With SevenNet-l3i5 (machine-learned potential), we obtain for Mn3P (space group I-4) (+1.6% uniaxial strain along [001], other dimensions held) an energy relative to the unstrained cell of 1.694 meV/atom and a uniaxial stress, positive in tension of 3.135 GPa.

With DFT-PBEsol, we obtain for CaH2 (calcium dihydride) (space group Fm-3m, #225) (+0.5% (001) biaxial strain) an energy relative to the unstrained cell of 0.131 meV/atom and a mean in-plane stress, positive in tension of 0.523 GPa.

Calculations on YZnSn (space group P6_3/mmc, #194) (-0.5% (0001) biaxial strain) with r2SCAN+D3(BJ) (remark: doubtful) yield an energy relative to the unstrained cell of 0.460 meV/atom.

Calculations on Ca2OsBiO6 (space group R-3, #148) (-3% equibiaxial strain in (0001), other strain components zero) with SevenNet-0 (machine-learned potential) yield an energy relative to the unstrained cell of 25.00 meV/atom and a mean in-plane stress, positive in tension of -10.08 GPa.

With CHGNet 0.3.0 (machine-learned potential), we obtain for Pd2Ni3In2 (space group C2/m, #12) ([100], [010] shear strain component = +3%) an energy relative to the unstrained cell of 1.580 meV/atom and a shear stress of 1.090 GPa.

With DFT-PBEsol, we obtain for In3AuAl3Ge2 (space group P-62m, #189) (+2.4% (10-10) biaxial strain) (remark: doubtful) an energy relative to the unstrained cell of 8.170 meV/atom.

Calculations on laitakarite (Bi4Se3) (space group R-3m, #166) (+2% (10-10) biaxial strain) with GFN1-xTB (tight binding) yield an energy relative to the unstrained cell of 5.317 meV/atom and a mean in-plane stress, positive in tension of 1.544 GPa.

Calculations on antiperovskite Ba3SnO (space group Pm-3m) (+1.5% uniaxial strain along [001]) with WC yield an energy relative to the unstrained cell of 1.491 meV/atom and a uniaxial stress, positive in tension of 0.988 GPa.